Calculated properties

tetragonal ScFeC (space group No. 131) was studied in r2SCAN meta-GGA, where its largest local moment equals 1.85 μ_B, its μ0M equals 0.00 T, its magnitude of the spin polarization at the Fermi level equals 0.0 % and its energy change from FM to the most stable non-FM ordering equals -196 meV per magnetic atom.